CrAg₂OF₄ (Cmc2₁, no. 36) by PBE+U → magnetization M 0.25 Bohr magnetons per atom
Ni, +1.5% (001) biaxial strain by PBE → volumetric mass density 8.841 g/cm^3, mean nearest-neighbour (NN) spacing 2.485 Å, distance from nickel to the closest atom in its first coordination shell 2.485 Å, maximum distance from Ni to its first-shell neighbors 2.525 Å, out-of-plane strain ε⊥ for the (001) orientation -1.738 % [measured: unstrained Ni (fcc, Fm-3m): density = 8.9 g/cm³ (298 K)]